First-principles data

Calculations on orthorhombic PbF4 (lead(IV) fluoride) [Fdd2, #43] (on the lattice of ZrF4) with r2SCAN0 yield a computed band gap of 4.8 eV.